DFT results

Co incorporated on the Ga sublattice (CoGa) in zincblende gallium arsenide (charge -1, 3 unpaired electrons, no free-carrier scattering, 1e20 defects/cm³) was studied in PBEsol (partly with r2SCAN force constants) + T-matrix and Boltzmann transport (remark: the same calculation in r2SCAN missed its lab check on dopants that give free carriers; the defect's scattering is probably a little low; leaves out scattering by the defect's spin or reorientation; the change in the bonds probably reaches beyond the atoms calculated), where its average phonon-defect scattering rate at 0.5 THz due to force-constant changes only equals 0.0092 ns⁻¹, its average phonon-defect scattering rate at 1 THz due to force-constant changes only equals 0.19 ns⁻¹, its average phonon-defect scattering rate at 1.5 THz due to force-constant changes only equals 1.6 ns⁻¹, its average phonon-defect scattering rate at 2 THz due to force-constant changes only equals 10 ns⁻¹, its average phonon-defect scattering rate at 3 THz due to force-constant changes only equals 11 ns⁻¹ and its average phonon-defect scattering rate at 4 THz due to force-constant changes only equals 2.1 ns⁻¹. Interstitial K (Kᵢ) in diamond cubic silicon (charge +1, no free-carrier scattering, 1e20 defects/cm³) was studied in PBEsol (partly with r2SCAN force constants) + T-matrix and Boltzmann transport (remark: the same calculation in r2SCAN missed its lab check on dopants that give free carriers), where its average phonon-defect scattering rate at 1 THz due to force-constant changes only equals 0.060 ns⁻¹, its average phonon-defect scattering rate at 1.5 THz due to force-constant changes only equals 0.32 ns⁻¹, its average phonon-defect scattering rate at 2 THz due to force-constant changes only equals 1.1 ns⁻¹, its average phonon-defect scattering rate at 3 THz due to force-constant changes only equals 23 ns⁻¹, its average phonon-defect scattering rate at 4 THz due to force-constant changes only equals 85 ns⁻¹ and its average phonon-defect scattering rate at 6 THz due to force-constant changes only equals 190 ns⁻¹.